{"compound": "YAg3PdO4", "space_group": "P1, #1", "method": "DFT-r2SCAN", "average volume per atom [Å³ per atom]": 15}